{"compound": "Mn2FeAl3", "space_group": "P4/mmm, no. 123", "method": "PBEsol", "DOS near EF (about ±0.4 eV) [states/eV per atom]": 0.872, "spin polarisation near the Fermi level [%]": -37.87, "maximum atom-resolved spin moment [Bohr magnetons]": 2.046}
{"compound": "Fe6GaGe", "space_group": "P-6m2", "system": "neutral N interstitial, 24-atom cell", "method": "PBEsol", "DOS near EF (about ±0.4 eV) [states/eV per atom]": 0.898, "spin polarisation near the Fermi level [%]": -21.87, "total spin magnetic moment of the cell [Bohr magnetons]": 34.07, "maximum atom-resolved spin moment [Bohr magnetons]": 2.192}